Calculated properties

| Compound | Symmetry | expt. | Method | Remark | E$_{form}$ [eV atom⁻¹] |
|---|---|---|---|---|---|
| AgKC$_{2}$N$_{2}$ | R$\bar{3}$m | AgKC2N2 (P-31c): formation enthalpy -16.3 kJ/mol (298.15 K) | DFT-PBEsol | - | 0.1 |
| RuWO5 | C2/c | - | DFT (LDA) | doubtful: it includes the strain energy of another functional's geometry | -1.7 |
| ZnNi$_{2}$Mn | R$\bar{3}$m | - | DFT-PBEsol | not the ground state | -0.1 |
| C$_{6}$H$_{8}$As$_{2}$O$_{4}$S | P2$_{1}$/m | - | r²SCAN+D3(BJ) | - | -0.3 |
| Ag$_{3}$Cu$_{8}$ | C2/m | - | SevenNet-0 (machine-learned potential) | - | 0.1 |
| Bi$_{3}$Cu$_{4}$K | P4/mmm | - | DFT (LDA) | doubtful: it includes the strain energy of another functional's geometry | 0.1 |
| Al$_{3}$Cu$_{2}$Co$_{2}$ | I4mm | - | DFT-PBEsol | - | -0.3 |
| GaHf$_{8}$N$_{4}$ | I4/m | - | DFT-r2SCAN | doubtful | -1.3 |
| NbInCN | P$\bar{6}$m2 | - | PET-MAD-S 1.6 (machine-learned potential) | - | -0.1 |
| BaSn3S4 | Cmmm | - | DFT-PBEsol | - | -0.8 |
| CoFe$_{3}$TaZr | R3m | - | DFT-PBEsol | - | -0.3 |
| TlIn$_{3}$Pt$_{4}$ | Fmmm | - | DFT-PBEsol | - | -0.3 |